Computed values

Si(100)-(2×1):Br with one Br on each dimer atom, etch step (*Si)2SiBr2 → the surface without it + SiBr2(g) (SiBr2 leaving; once the site has reacted with 1 HBr), simulation cell with a 1.18 nm² cross-section parallel to the surface
functional: HSE06-D3(BJ)//r2SCAN+rVV10
remark: r2SCAN+rVV10 missed its lab check on desorption; includes the strain of a crowded layer
reaction energy (to the separated products): 2.72 eV
desorption energy of the gaseous product: 0.85 eV

a-Si3N4 with an areal density of 4.3 per nm² for NH2 and 4.3 per nm² for NH, reaction Mo(MeCp)(CO)2(NO) → Mo(MeCp)(CO)(NO)* + CO (Mo(MeCp)(CO)2(NO) = dicarbonyl(methylcyclopentadienyl)(nitrosyl)molybdenum) at a full inhibitor layer of acetic acid (bound by AcOH + NH2* → C2H3O2* + NH3; 4.3 per nm²), cell footprint 1.16 nm²
functional: r2SCAN+rVV10
remark: not checked against measurements; its edge-sharing tetrahedra may be unusually reactive; one patch of a glass that a learned potential made; the slab has a lower form
reaction energy (from the separated reactants to the adsorbed products): 1.09 eV
reaction energy (from the separated reactants to the separated products): 1.29 eV

cyclo[C(CH2CH3)CH2CH2CH2CH2CH]_ads → cyclo[C(CH2CH3)CH2CH2CH2CHCH]_ads + H_ads at the molybdenum (110) surface
functional: optB88-vdW//rev-vdW-DF2
remark: not checked against measurements
reaction energy (each species adsorbed separately): -0.46 eV

SiH3F* → SiH2F* + H* on the Si-terminated C54-TiSi2(111) surface
functional: RPBE//rev-vdW-DF2
remark: not checked against measurements
reaction energy (each species adsorbed separately): -0.14 eV

the reaction TiHCpCl2* + H* → TiCpCl2* + H2* on Al-terminated γ-TiAl(110)
functional: optB88-vdW//rev-vdW-DF2
remark: this method puts whole depositions too far uphill
reaction energy (each species adsorbed separately): 0.80 eV

bond scission of adsorbed N2H4 that gives NH2NH* and H* on iridium (111)
functional: rev-vdW-DF2
remark: not checked against measurements
reaction energy (each species adsorbed separately): -0.33 eV

cyclo[C(CCH3)CHCH(O)CHCH]_ads → cyclo[C(CCH2)CHCH(O)CHCH]_ads + H_ads at the ruthenium (10-11) surface
functional: RPBE//rev-vdW-DF2
remark: not checked against measurements
reaction energy (each species adsorbed separately): -0.13 eV

bond scission of adsorbed CHCHCCHCHC that gives CCHCHCCHC* and H* on cobalt (0001)
functional: RPBE//rev-vdW-DF2
remark: not checked against measurements
reaction energy (each species adsorbed separately): 0.08 eV

amorphous HfO2 with 6.7 OH/nm², reaction O-[C3H9Si]* + Hf(NMe2)4 → O-Hf(NMe2)3* + [C3H9Si]NMe2 (Hf(NMe2)4 = tetrakis(dimethylamido)hafnium) at a full inhibitor layer of (dimethylamino)trimethylsilane (bound by SiMe3(NMe2) + H* → SiC3H9* + C2H7N; 2.5 per nm²), cell footprint 1.19 nm²
functional: HSE06-D3(BJ)//r2SCAN+rVV10
remark: not checked against measurements; one patch of a glass that a learned potential made; other bonds change too
reaction energy (from the separated reactants to the adsorbed products): -0.19 eV
reaction energy (from the separated reactants to the separated products): -0.19 eV

the reaction cyclo[C(CH2CH3)CH2CH2CH2CH2]* → cyclo[C(CH2CH3)CH2CH2CH2CH]* + H* on Si-terminated NiSi2(111)
functional: rev-vdW-DF2
remark: not checked against measurements
reaction energy (each species adsorbed separately): 0.34 eV

Si0.5Ge0.5(100)-(2×1) with one F per dimer atom, etch step (*Si)2GeF2 + F(g) → (*Si)GeF3 + *Si• (F• breaking the Ge-Si back bond, from the Ge side; once the site has reacted with 1 F2), site with one Ge atom initially bonded to two F (1.72, 1.77 Å) and two Si (2.39, 2.40 Å), 1.22 nm² surface cell
functional: rev-vdW-DF2//r2SCAN+rVV10
remark: not checked against measurements; one random arrangement of the alloy; the path was followed in a higher electronic state
reaction energy (from the separated reactants to the product): -3.20 eV

organosilicate glass (SiCOH) with two methyl groups to three Si (modelled as Si27C18O45H54), reaction Si-CH3 + H2 → Si-H + CH4 of one molecule with one Si-CH3 bond, at one 1.83 Å bond picked as typical, with the attacked Si bonded to 3 O and 1 C, and the leaving C to 3 H and 1 Si at angles of 109°, 110° and 113° to the bond
functional: r2SCAN on r2SCAN+rVV10 geometries
remark: the same calculation in r2SCAN+rVV10 missed its lab check on reaction energies; the glass is a bond-switching model
reaction energy (from the free gas and the empty glass, with the by-product removed to the gas, negative if favourable): -0.16 eV

reaction SiH4* + Cl* → SiH3* + HCl* on Ni/Si-terminated NiSi(010) (axes b < a < c)
functional: RPBE//rev-vdW-DF2
remark: not checked against measurements; a pose with a barely broken bond is lower
reaction energy (each species adsorbed separately): 0.93 eV

TiCl2* dissociation to TiCl* + Cl* over Si-terminated TiSi(210) (lattice constants b < c < a)
functional: rev-vdW-DF2
remark: this method puts whole depositions too far uphill
reaction energy (each species adsorbed separately): 1.13 eV

amorphous SiO2 with 4.1 OH/nm², reaction O-H* + Hf(OtBu)4 → O-Hf(OtBu)3* + tBuOH (Hf(OtBu)4 = tetrakis(tert-butoxo)hafnium) at a full inhibitor layer of acetic acid (bound by AcOH + OH* → C2H3O2* + H2O; 3.4 per nm²), cell footprint 1.45 nm²
functional: optB88-vdW//r2SCAN+rVV10
remark: not checked against measurements; one patch of a glass that a learned potential made; the separated products may be too high; the slab has a lower form
reaction energy (from the separated reactants to the separated products): -0.86 eV

amorphous Al2O3 with 7.2 OH/nm², reaction O-H* + MoCl5 → O-MoCl4* + HCl at a full inhibitor layer of benzotriazole (bound by benzotriazole + OH* → C6H4N3* + H2O; 3.6 per nm²), less one molecule per cell,, cell footprint 1.11 nm²
functional: r2SCAN+rVV10
remark: not checked against measurements; one patch of a glass that a learned potential made; the slab has a lower form
reaction energy (from the separated reactants to the separated products): -1.13 eV

AlN(0001) with a mixed 3:1 NH2:NH3 termination, one group on every top Al atom, reaction N-H* + Hf(NO3)4 → N-Hf(NO3)3* + HNO3, cell footprint 1.00 nm²
functional: ωB97M-V//r2SCAN+rVV10
remark: not checked against measurements; the polar slab has an unscreened field
reaction energy (from the separated reactants to the separated products): -0.46 eV

N2H4(ads) → NH2NH(ads) + H(ads) on acetylacetonate-covered Rh(111) (1.3 ligands/nm²), 1.57 nm² cell, acac: acetylacetonate
functional: r2SCAN+rVV10//rev-vdW-DF2
remark: not checked against measurements; the slab's lower magnetic state isn't used
reaction energy (each species adsorbed separately): -0.28 eV

amorphous Si2N2O surface bearing 1.7 NH2 groups, 3.4 OH groups and 3.4 NH groups per square nanometer, etch step (*O)SiF3 + HF(g) → *OH + SiF4(g) (HF breaking the last Si-O back bond; once the site has reacted with 2 HF; the site also has a dative bond to *NH2), at the Si that starts bonded to F at 1.64, F at 1.64, F at 1.67, N at 1.75 and O at 1.77 Å, whose 1.77 Å bond breaks, 1.18 nm² cell
functional: HSE06-D3(BJ)//r2SCAN+rVV10
remark: not checked against measurements; its edge-sharing tetrahedra may be unusually reactive; one patch of a glass that a learned potential made; one site of one small amorphous model; other bonds change too; the reference surface relaxed to a lower form; the surface is metastable, as it has a lower form
reaction energy (from the separated reactants to the separated products): -0.21 eV
reaction energy (from the separated reactants to the adsorbed products, before desorption): -0.51 eV
desorption energy of the gaseous product: 0.30 eV

the reaction Al(CH3CH(CH2)CH3)Cl* → Al(CH3CH(CH2)CH3)* + Cl* on Al-terminated RuAl(100)
functional: rev-vdW-DF2
remark: this method puts whole depositions too far uphill
reaction energy (each species adsorbed separately): 0.46 eV

cleavage of nitrogen from surface-bound CH2N, with CH2 and N both staying adsorbed, on tetragonal MoSi2(112) terminated by silicon
functional: r2SCAN+rVV10//rev-vdW-DF2
remark: not checked against measurements; the surface itself rearranges
reaction energy (each species adsorbed separately): -0.61 eV

the reaction IrF6* + H* → IrF5* + HF* on Si-terminated IrSi(011) (axes b < a < c)
functional: optB88-vdW//rev-vdW-DF2
remark: this method puts whole depositions too far uphill
reaction energy (each species adsorbed separately): -0.95 eV

the reaction Al(CH3CH(CH2)CH3)(acac)* → Al(CH3CH(CH2)CH3)* + acac* on Al/Ir-terminated IrAl(110), acac: acetylacetonate
functional: rev-vdW-DF2
remark: this method puts whole depositions too far uphill
reaction energy (each species adsorbed separately): 0.91 eV

amorphous phase of Al2SiO5, reaction Al-O + HF → Al-F + H-O of one molecule with one Al-O bond, at one 1.72 Å bond selected for a low transition-state energy, attacked Al coordinated by 4 O, leaving O by 1 Si and 1 Al, Al–O–Si angle 156°
functional: r2SCAN+rVV10
remark: this method missed its lab check on reaction energies; a learned potential made the glass; other bonds change too; the search is unsure in glasses with a metal; the molecule splits at another bond first; the attacked bond doesn't fully break
reaction energy (from the free gas and the empty glass, negative if favourable): -1.52 eV

NH* + O* → OH* + N* step on the Si-terminated (10-12) facet of TaSi2
functional: r2SCAN+rVV10//rev-vdW-DF2
remark: not checked against measurements; the surface itself rearranges
reaction energy (each species adsorbed separately): 0.93 eV

disordered RuO2 layer on Ru(0001), with 3.8 OH per nm² (a model of ruthenium's native oxide), reaction OH* + BuSH → SBu* + H2O (BuSH = butanethiol), cell footprint 1.57 nm²
functional: RPBE//r2SCAN+rVV10
remark: not checked against measurements; its electronic state is in doubt; one patch of a glass that a learned potential made
reaction energy (from the separated reactants to the adsorbed products): -0.44 eV

SiBCN (amorphous, 8 at% H, model formula Si28B24N54C8H10), reaction B-N + H2 → B-H + H-N of one molecule with one B-N bond, at one 1.44 Å bond picked for a low product, with the attacked B bonded to 2 N and 1 C, and the leaving N to 1 H and 2 B at angles of 104° and 114° to the bond
functional: r2SCAN on r2SCAN+rVV10 geometries
remark: the same calculation in r2SCAN+rVV10 missed its lab check on reaction energies; the glass is a bond-switching model; this glass's gap and easiest reactions may be those of defects
reaction energy (from the free gas and the empty glass, negative if favourable): -1.45 eV

bond scission of adsorbed CF3C(O)CC(O)O that gives CF2C(O)CC(O)O* and F* on copper (111)
functional: r2SCAN+rVV10//rev-vdW-DF2
remark: not checked against measurements
reaction energy (each species adsorbed separately): 0.55 eV

reaction SiF3I* → SiF2I* + F* on Ru/Si-terminated CsCl-type RuSi(110)
functional: RPBE//rev-vdW-DF2
remark: not checked against measurements
reaction energy (each species adsorbed separately): -0.62 eV

amorphous TiO2 with 4.1 OH per nm², reaction [C2H3O2]* + Ru(tmm)(CO)3 → [C2H3O2]Ru(tmm)(CO)2* + CO (Ru(tmm)(CO)3 = tricarbonyl(trimethylenemethane)ruthenium) at a full inhibitor layer of acetic acid (bound by AcOH + OH* → C2H3O2* + H2O; 4.1 per nm²), 1.46 nm² cell
functional: HSE06-D3(BJ)//r2SCAN+rVV10
remark: not checked against measurements; one patch of a glass that a learned potential made
reaction energy (from the separated reactants to the adsorbed products): 0.66 eV
reaction energy (from the separated reactants to the separated products): 0.93 eV

elementary step cyclo[CH(SiCl3)CHCHCHCH]* → c-C5H5* + SiCl3* on the nickel-terminated δ-Ni2Si(100) surface (cell with b < a < c)
functional: rev-vdW-DF2
remark: not checked against measurements
reaction energy (each species adsorbed separately): -0.71 eV

*Al(CH3CH(CH2)CH3)3 + *ScBr3 → *Al(CH3CH(CH2)CH3)3Br + *ScBr2 step over the Al–Sc-terminated Al3Sc (111) facet
functional: optB88-vdW//rev-vdW-DF2
remark: this method puts whole depositions too far uphill
reaction energy (each species adsorbed separately): 0.98 eV